Calculated properties

Task: estimate the MACE-MPA-0 (machine-learned potential) result for Ta2BeNb3 (space group R-3m).
Answer: formation energy 0.14 eV/atom

Q: What does BLYP give for ZrPt₂ (space group No. 139)?
A: The formation energy is -1.10 eV/atom.

Task: estimate the HSE06 result for Ta₅Cu (space group No. 65).
Answer: formation energy 0.13 eV/atom

Task: estimate the PBEsol+D3(BJ) result for BaGa₂Se₂Te₂ (space group No. 66) (remark: doubtful: it includes the strain energy of another functional's geometry).
Answer: formation energy -0.84 eV/atom

Task: estimate the SG4 result for SrMgPdSi2 (space group I-4m2).
Answer: formation energy -0.59 eV/atom

Q: What does r2SCAN give for Ga₂BNP₂ (space group No. 8)?
A: The formation energy is -0.38 eV/atom.

Q: What does optPBE-vdW give for Ti2MoWGe4Si4 (space group C222)?
A: The formation energy is -0.19 eV/atom.

Task: estimate the r2SCAN-L result for Cu₆Si₂N (space group No. 225).
Answer: formation energy 0.31 eV/atom

Task: estimate the r2SCAN result for ZnCd2Se3 (space group Cc).
Answer: formation energy -0.78 eV/atom

Task: estimate the AM05 result for MgLaScIn (space group No. 216).
Answer: formation energy -0.30 eV/atom

Task: estimate the AM05 result for K5H4F (space group R-3m).
Answer: formation energy -0.80 eV/atom

Task: estimate the r2SCAN result for AgPSe (space group No. 62).
Answer: formation energy -0.08 eV/atom

Task: estimate the HSE06 result for Zr₂CTe (space group No. 194).
Answer: formation energy -1.10 eV/atom

Task: estimate the optB86b-vdW result for PtSe₂Br₆ (space group No. 2).
Answer: formation energy -0.43 eV/atom

Task: estimate the AM05 result for PtAu₂Al (space group No. 119).
Answer: formation energy -0.38 eV/atom

Q: What does LDA give for Hf₂NbTiN₂ (space group No. 38) (remark: doubtful: it includes the strain energy of another functional's geometry)?
A: The formation energy is -1.45 eV/atom.

Task: estimate the r2SCAN+rVV10 result for fluorite-type PtSn₂ (space group No. 225).
Answer: formation energy -0.46 eV/atom

Q: What does rVV10 give for Ga2SeTe2 (space group R-3m)?
A: The formation energy is -0.20 eV/atom.

Q: What does r2SCAN give for In₂AlP₂As (space group No. 156)?
A: The formation energy is -0.46 eV/atom.

Task: estimate the PBEsol+D3(BJ) result for CaMg₂S₃ (space group No. 164).
Answer: formation energy -1.87 eV/atom

Task: estimate the PBEsol result for AsSO3F (space group P21/m).
Answer: formation energy -1.32 eV/atom

Task: estimate the HSE06 result for HfTiNbPd (space group P4mm) (remark: doubtful: it includes the strain energy of another functional's geometry).
Answer: formation energy -0.35 eV/atom

Task: estimate the LDA result for Ba₆CoNi₂Ge₃ (space group No. 8) (remark: doubtful: it includes the strain energy of another functional's geometry).
Answer: formation energy -0.36 eV/atom

Q: What does PBEsol give for BaMgAg₂Te₂F₂ (space group No. 99)?
A: The formation energy is -1.59 eV/atom.